* second transition state in the aqueous cleavage of the Si-B bond of SiH2(OH)-BH3⁻ (a cluster model of boron-doped silicon) by acid hydrolysis with H3O⁺, 3 further explicit waters, etchant at 1 mol/L, direct path with no adduct; at this point: Si-O forms and Si-B breaks: ωB97M-V/SMD//B3LYP-D4 Wiberg bond order (WBO) of the silicon–boron bond to the leaving group 0.27, IAO-derived charge of the silicon center 1.25 e, q_IAO(leaving B) -0.33 e, Wiberg bond order of the Si–O bond being formed 0.14